Computed values

[r²SCAN] amorphous InGaZnO4 (cooled at 3 K/ps), Ga atom (bonded to 4 O; 3.46 Å from the defect) at interstitial H (charge +1; as a hydroxyl; nearest metals In at 2.5 Å, In at 2.7 Å, In at 2.7 Å, Zn at 2.7 Å and Ga at 2.7 Å) (remark: such values missed their lab check; a learned potential made the glass): gallium-71 quadrupolar coupling C_Q = 9.5 MHz, EFG asymmetry parameter η = 0.20